With r²SCAN, we obtain for an O atom (bonded to 2 In and 1 Ga; 3.91 Å from the defect) at interstitial H (charge +1; as a hydroxyl; nearest metals Ga at 2.4 Å, Ga at 2.4 Å, Ga at 2.4 Å, In at 2.8 Å and In at 2.9 Å) in amorphous oxide of In and Ga in the atomic ratio 2:1 (remark: not checked against measurements; a learned potential made the glass; without the cell's charged background, about 0.2 eV higher per unit of positive charge; with the core hole its sign may differ) an initial-state ΔBE(O 1s) vs. the O mean in the defect-free film of -0.28 eV and a ΔE<sub>B</sub>(O 1s, initial state) with respect to the same site in the defect-free cell of 0.28 eV.
With r²SCAN, we obtain for an O atom (bonded to 2 In, 1 Ga and 1 Zn; 3.98 Å from the defect) at interstitial H (charge +1; as a hydroxyl; nearest metals Zn at 2.5 Å, In at 2.6 Å, Zn at 2.7 Å, Ga at 2.9 Å and Zn at 2.9 Å) in amorphous oxide with a metal composition of In:Ga:Zn = 2:1:1 (remark: not checked against measurements; a learned potential made the glass; includes a lasting rearrangement of the glass; without the cell's charged background, about 0.2 eV higher per unit of positive charge; with the core hole its sign may differ) an initial-state ΔBE(O 1s) vs. the O mean in the defect-free film of 0.20 eV and a ΔE<sub>B</sub>(O 1s, initial state) with respect to the same site in the defect-free cell of 0.12 eV.
Calculations on an O atom (bonded to 1 In, 1 Ga and 2 Zn; 3.06 Å from the defect) at an O vacancy with one H 4.0 Å away (charge +1; as H on metal; the missing O was bonded to 1 In and 2 Zn; the metals nearest to the vacant site are Zn at 1.8 Å, In at 2.2 Å, Zn at 2.3 Å, In at 2.8 Å and Ga at 3.1 Å) in a-InGaZnO<sub>4</sub> (cooling rate 270 K/ps) with r²SCAN (remark: not checked against measurements; a learned potential made the glass; includes a lasting rearrangement of the glass; without the cell's charged background, about 0.2 eV higher per unit of positive charge; with the core hole its sign may differ) yield an initial-state ΔBE(O 1s) vs. the O mean in the defect-free film of 0.49 eV and a ΔE<sub>B</sub>(O 1s, initial state) with respect to the same site in the defect-free cell of 0.15 eV.
With r²SCAN, we obtain for an O atom (bonded to 2 In, 1 Ga and 1 Zn; to 3 In and 1 Ga without the defect; 2.16 Å from the defect) at an O vacancy with one H 3.6 Å away (charge -1; as H on metal; the missing O was bonded to 3 In and 1 Ga; the metals nearest to the vacant site are Zn at 1.5 Å, Ga at 1.6 Å, In at 2.5 Å, Zn at 2.8 Å and Zn at 3.5 Å) in amorphous oxide with a metal composition of In:Ga:Zn = 3:1:2 (remark: not checked against measurements; a learned potential made the glass; it may ionize in a larger cell; metals trap two of the electrons, and in HSE06 such forms are almost never as stable as charge +1; without the cell's charged background, about 0.2 eV higher per unit of positive charge; with the core hole its sign may differ) an initial-state ΔBE(O 1s) vs. the O mean in the defect-free film of -0.07 eV and a ΔE<sub>B</sub>(O 1s, initial state) with respect to the same site in the defect-free cell of 0.20 eV.
Calculations on an O atom (bonded to 1 Ga and 3 Zn; 3.77 Å from the defect) at an O vacancy holding one H (charge +1; as H on metal; the missing O was bonded to 1 Ga and 3 Zn; nearest metals Zn at 1.6 Å, Ga at 2.3 Å, Zn at 2.5 Å, Ga at 3.0 Å and Zn at 3.2 Å) in amorphous oxide with a metal composition of In:Ga:Zn = 1:3:6 with r²SCAN (remark: not checked against measurements; a learned potential made the glass; without the cell's charged background, about 0.2 eV higher per unit of positive charge; with the core hole its sign may differ) yield an initial-state ΔBE(O 1s) vs. the O mean in the defect-free film of 0.86 eV and a ΔE<sub>B</sub>(O 1s, initial state) with respect to the same site in the defect-free cell of 0.20 eV.
Calculations on an O atom (bonded to 1 Ga and 3 Zn; 3.65 Å from the defect) at an O vacancy (charge 0; the missing O was bonded to 2 Ga and 1 Zn; nearest metals Ga at 1.5 Å, Ga at 1.6 Å, Zn at 1.9 Å, Ga at 3.5 Å and Zn at 3.5 Å) in amorphous In-Ga-Zn oxide (In:Ga:Zn = 1:3:2) with r²SCAN (remark: not checked against measurements; a learned potential made the glass; with the core hole its sign may differ) yield an initial-state ΔBE(O 1s) vs. the O mean in the defect-free film of -0.37 eV and a ΔE<sub>B</sub>(O 1s, initial state) with respect to the same site in the defect-free cell of -0.01 eV.
With r²SCAN, we obtain for an O atom (bonded to 2 Ga and 1 Zn; 3.69 Å from the defect) at interstitial H (charge +1; as a hydroxyl; nearest metals Ga at 2.5 Å, Zn at 2.6 Å, Ga at 2.7 Å, In at 2.7 Å and In at 2.8 Å) in amorphous oxide with a metal composition of In:Ga:Zn = 1:1:2 (remark: not checked against measurements; a learned potential made the glass; includes a lasting rearrangement of the glass; without the cell's charged background, about 0.2 eV higher per unit of positive charge; with the core hole its sign may differ) an initial-state ΔBE(O 1s) vs. the O mean in the defect-free film of 0.18 eV and a ΔE<sub>B</sub>(O 1s, initial state) with respect to the same site in the defect-free cell of 0.28 eV.
Calculations on an O atom (bonded to 3 In and 1 Ga; 2.67 Å from the defect) at an O vacancy holding one H (charge -1; as H on metal; the missing O was bonded to 4 In; nearest metals In at 2.2 Å, In at 2.3 Å, In at 2.5 Å, In at 2.6 Å and Ga at 3.5 Å) in amorphous In-Ga-Zn oxide (In:Ga:Zn = 3:1:1) with r²SCAN (remark: not checked against measurements; a learned potential made the glass; it may ionize in a larger cell; metals trap two of the electrons, and in HSE06 such forms are almost never as stable as charge +1; without the cell's charged background, about 0.2 eV higher per unit of positive charge; with the core hole its sign may differ) yield an initial-state ΔBE(O 1s) vs. the O mean in the defect-free film of 0.57 eV and a ΔE<sub>B</sub>(O 1s, initial state) with respect to the same site in the defect-free cell of 0.13 eV.
Calculations on an O atom (bonded to 1 In and 2 Ga; 3.33 Å from the defect) at an O vacancy (charge 0; the missing O was bonded to 2 In and 1 Ga; nearest metals In at 1.8 Å, Ga at 1.8 Å, In at 2.5 Å, Ga at 3.6 Å and Ga at 3.6 Å) in amorphous oxide of In and Ga in the atomic ratio 1:2 with r²SCAN (remark: not checked against measurements; a learned potential made the glass; with the core hole its sign may differ) yield an initial-state ΔBE(O 1s) vs. the O mean in the defect-free film of -0.85 eV and a ΔE<sub>B</sub>(O 1s, initial state) with respect to the same site in the defect-free cell of 0.01 eV.
With r²SCAN, we obtain for an O atom (bonded to 3 Ga; 2.34 Å from the defect) at an O vacancy (charge +2; the missing O was bonded to 3 Ga; nearest metals Ga at 2.2 Å, Ga at 2.4 Å, Ga at 2.5 Å, Ga at 2.5 Å and Ga at 2.8 Å) in amorphous oxide of Ga and Zn in the atomic ratio 5:1 (remark: not checked against measurements; a learned potential made the glass; includes a lasting rearrangement of the glass; without the cell's charged background, about 0.2 eV higher per unit of positive charge; with the core hole its sign may differ) an initial-state ΔBE(O 1s) vs. the O mean in the defect-free film of 0.82 eV and a ΔE<sub>B</sub>(O 1s, initial state) with respect to the same site in the defect-free cell of 0.55 eV.
Calculations on an O atom (bonded to 1 In, 1 Ga and 2 Zn; to 2 In and 2 Zn without the defect; 3.79 Å from the defect) at an O vacancy (charge +2; the missing O was bonded to 1 In and 3 Zn; nearest metals Zn at 1.9 Å, Zn at 2.1 Å, In at 2.5 Å, Zn at 2.6 Å and Zn at 3.1 Å) in amorphous oxide with a metal composition of In:Ga:Zn = 2:1:3 with r²SCAN (remark: not checked against measurements; a learned potential made the glass; without the cell's charged background, about 0.2 eV higher per unit of positive charge; with the core hole its sign may differ) yield an initial-state ΔBE(O 1s) vs. the O mean in the defect-free film of -0.83 eV and a ΔE<sub>B</sub>(O 1s, initial state) with respect to the same site in the defect-free cell of -0.15 eV.
Calculations on an O atom (bonded to 2 In and 1 Zn; to 3 In and 1 Zn without the defect; 3.30 Å from the defect) at an O vacancy (charge +2; the missing O was bonded to 2 In and 1 Zn; nearest metals Zn at 1.7 Å, In at 2.5 Å, In at 2.6 Å, In at 3.4 Å and In at 3.5 Å) in amorphous oxide with a metal composition of In:Ga:Zn = 10:1:1 with r²SCAN (remark: not checked against measurements; a learned potential made the glass; without the cell's charged background, about 0.2 eV higher per unit of positive charge; with the core hole its sign may differ) yield an initial-state ΔBE(O 1s) vs. the O mean in the defect-free film of -0.17 eV and a ΔE<sub>B</sub>(O 1s, initial state) with respect to the same site in the defect-free cell of -0.62 eV.
With r²SCAN, we obtain for an O vacancy holding two H (charge 0) in amorphous oxide of Ga and Zn in the atomic ratio 1:2 (remark: not checked against measurements; a learned potential made the glass; with the core hole its sign may differ; some sites include a lasting rearrangement of the glass) an initial-state O 1s ⟨E<sub>B</sub>(with defect) − E<sub>B</sub>(without defect)⟩ over the same O atoms within 4 Å of the defect (average of 7 sites) of 0.01 eV, a minimum over 7 defect sites of the mean initial-state O 1s core-level binding-energy shift of O atoms within 4 Å of the defect, relative to the same atoms without the defect of -0.17 eV, an initial-state O 1s core-electron binding energy shift (ΔCEBE) from the same atoms in the defect-free host, averaged over O within 4 Å of the defect, maximum of 7 sites sampled of 0.13 eV and a 1σ dispersion of the initial-state O 1s binding energy shift among 7 sites, averaged per site over O within 4 Å of the defect, relative to the same atoms without the defect of 0.11 eV.
Calculations on an O atom (bonded to 2 Ga and 1 Zn; 2.58 Å from the defect) at an O vacancy holding two H (charge 0; as two H on metals; the missing O was bonded to 2 Ga and 1 Zn; nearest metals Ga at 1.7 Å, Ga at 2.0 Å, Zn at 2.4 Å, Zn at 3.0 Å and Zn at 3.3 Å) in amorphous oxide of Ga and Zn in the atomic ratio 1:1 with r²SCAN (remark: not checked against measurements; a learned potential made the glass; with the core hole its sign may differ) yield an initial-state ΔBE(O 1s) vs. the O mean in the defect-free film of -0.46 eV and a ΔE<sub>B</sub>(O 1s, initial state) with respect to the same site in the defect-free cell of -0.01 eV.
Calculations on an O atom (bonded to 1 In and 2 Ga; 3.73 Å from the defect) at interstitial H (charge -1; as a hydroxyl; nearest metals Ga at 2.5 Å, Ga at 2.6 Å, Ga at 2.8 Å, Ga at 3.0 Å and Ga at 3.2 Å) in amorphous oxide of In and Ga in the atomic ratio 1:5 with r²SCAN (remark: not checked against measurements; a learned potential made the glass; metals trap two of the electrons, and in HSE06 such forms are almost never as stable as charge +1; includes a lasting rearrangement of the glass; without the cell's charged background, about 0.2 eV higher per unit of positive charge; with the core hole its sign may differ) yield an initial-state ΔBE(O 1s) vs. the O mean in the defect-free film of -0.47 eV and a ΔE<sub>B</sub>(O 1s, initial state) with respect to the same site in the defect-free cell of -0.13 eV.
Calculations on an O atom (bonded to 4 In; 3.52 Å from the defect) at an O vacancy holding one H (charge -1; as H on metal; the missing O was bonded to 4 In; nearest metals In at 1.8 Å, In at 1.9 Å, In at 2.1 Å, In at 2.8 Å and Ga at 3.7 Å) in amorphous In-Ga-Zn oxide (In:Ga:Zn = 5:1:3) with r²SCAN (remark: not checked against measurements; a learned potential made the glass; it may ionize in a larger cell; metals trap two of the electrons, and in HSE06 such forms are almost never as stable as charge +1; without the cell's charged background, about 0.2 eV higher per unit of positive charge; with the core hole its sign may differ) yield an initial-state ΔBE(O 1s) vs. the O mean in the defect-free film of -0.46 eV and a ΔE<sub>B</sub>(O 1s, initial state) with respect to the same site in the defect-free cell of 0.02 eV.